With r2SCAN+rVV10 on rescaled rev-vdW-DF2 geometries, we obtain for Zr_Si in NiSi$_{2}$(111) (Si termination, depth 4.6 Å) (remark: the same calculation in rev-vdW-DF2 missed its lab check on pure metals) a reaction energy ΔE for host + Zr(s) → Zr-substituted host + Si(s) of 0.43 eV.

Calculations on substitutional Ir on the Pd site in amorphous Pd$_{80}$Si$_{20}$ (site average) with RPBE on r2SCAN geometries (remark: not checked against measurements; a learned potential made the glass) yield a substitutional energy with respect to bulk iridium and bulk palladium of 0.79 eV.

Calculations on Sn substituting for one Mo atom at a depth of 3.0 Å in Mo(100) with BEEF-vdW on rescaled rev-vdW-DF2 geometries (remark: the same calculation in rev-vdW-DF2 missed its lab check on pure metals) yield an energy change on replacing one molybdenum atom with tin (source: solid α-tin, sink: solid molybdenum) of 0.61 eV and a segregation energy relative to the equivalent site 4.6 Å below the surface (negative if this site is favored) of -0.47 eV.

With RPBE on rescaled rev-vdW-DF2 geometries, we obtain for Sb substituting for one Cu atom at a depth of 2.1 Å in Cu(111) (remark: the same calculation in rev-vdW-DF2 missed its lab check on pure metals) a substitution energy E$_{sub}$ with SbH$_{3}$ gas minus 3/2 H$_{2}$ as the Sb reservoir and solid Cu as the Cu reservoir of -0.35 eV and a segregation energy relative to the equivalent site 4.1 Å below the surface (negative if this site is favored) of 0.03 eV.

With r²SCAN, we obtain for substitutional Rh on the W site in amorphous Ni$_{55}$W$_{45}$ (site average) (remark: not checked against measurements; a learned potential made the glass; only 1 site gave a value) a substitutional energy with respect to bulk rhodium and bulk tungsten of -0.05 eV.

Calculations on a substitutional Sb atom in the top layer of Ir(111) (off-site relaxation of Sb) with rev-vdW-DF2 (remark: this method missed its lab check on pure metals) yield a substitution energy E$_{sub}$ with SbH$_{3}$ gas minus 3/2 H$_{2}$ as the Sb reservoir and solid Ir as the Ir reservoir of -2.57 eV and a segregation energy relative to the equivalent site 4.4 Å below the surface (negative if this site is favored) of -2.46 eV.

With rev-vdW-DF2, we obtain for one chlorine atom incorporated on the nickel sublattice of NiSi at 4.0 Å below the Ni/Si-terminated (111) face (indexed with b < a < c, Cl off-site after relaxation) (remark: this method missed its lab check on pure metals; metastable, as a structure with a displaced host atom lies over 1 eV lower) an E$_{sub}$ (Cl from HCl(g) − ½ H$_{2}$(g), Ni to FM bulk Ni) of 4.81 eV.

With rev-vdW-DF2, we obtain for B in place of one N atom 2.1 Å below the TiN(100) surface (remark: this method missed its lab check on pure metals) a substitution energy (B taken from gaseous BH3 minus 3/2 H2, N returned to gaseous NH3 minus 3/2 H2) of 0.63 eV and a segregation energy relative to the equivalent site 4.3 Å below the surface (negative if this site is favored) of -0.14 eV.